Simulation summary

HSE06 predicts that Pb₂CdWO₆ in Fm3̄m has a calculated smallest direct band-gap energy Eg,dir of 3.71 eV.
HSE06 predicts that Y₂Mg₃N₄ in P3m1 has a calculated smallest direct band-gap energy Eg,dir of 2.74 eV.
HSE06 gives NbSe₂I₂ in P1̄ a calculated smallest direct band-gap energy Eg,dir of 1.84 eV.
HSE06 gives Ba₂Ag₂PdS₄ in C2/m a calculated smallest direct band-gap energy Eg,dir of 2.81 eV.
r2SCAN predicts that Ca3PN in Pnma has a calculated smallest direct band-gap energy Eg,dir of 1.56 eV.
HSE06 predicts that Cs₂ZnSiS₄ in Imm2 has a calculated smallest direct band-gap energy Eg,dir of 4.46 eV.
HSE06 gives CdAlCl₄ in P3̄ a calculated smallest direct band-gap energy Eg,dir of 4.06 eV.
HSE06 gives KCdCl₃ (potassium cadmium trichloride) in Pnma a calculated smallest direct band-gap energy Eg,dir of 5.23 eV.
r2SCAN gives BaZnPH in P4/nmm a calculated smallest direct band-gap energy Eg,dir of 0.70 eV.
HSEsol predicts that TlAl3Te5 in Cm has a calculated smallest direct band-gap energy Eg,dir of 1.75 eV, a crystal density of 5.01 g/cm³ and an energy above the convex hull of competing phases of 29 meV/atom.
HSE06 predicts that AcPaO₄ in Pmmn has a calculated smallest direct band-gap energy Eg,dir of 4.78 eV.
r2SCAN predicts that HgHfF6 in P-6 has a calculated smallest direct band-gap energy Eg,dir of 4.24 eV.
HSEsol predicts that Sr₂ZnO₂Br₂ in I4/mmm has a calculated smallest direct band-gap energy Eg,dir of 4.71 eV, a crystal density of 5.28 g/cm³ and an energy above the convex hull of competing phases of 14 meV/atom.
HSE06 gives TaSe2Cl2 in P-1 a calculated smallest direct band-gap energy Eg,dir of 1.71 eV.
r2SCAN+U predicts that Ba₂NiPoO₆ in C2/m has a calculated smallest direct band-gap energy Eg,dir of 1.24 eV.
HSE06 gives Li₄GeO₄ (lithium orthogermanate) in P4̄3m a calculated smallest direct band-gap energy Eg,dir of 6.11 eV.